Simulation summary

At the HSE06 level, interstitial H in a stack of monoclinic HfO2(010) between TiN(001) electrodes (4.2 Å from the electrode's outer plane at interface 1, in the monoclinic HfO2, 9.4×10¹³ per cm²) (remark: one site in one model; includes another atom's leaving its site; includes a wider rearrangement of the stack; only one void was searched; not checked against measurements) shows a defect formation energy at the electrode Fermi level, referenced to H<sub>2</sub> molecules of -1.99 eV.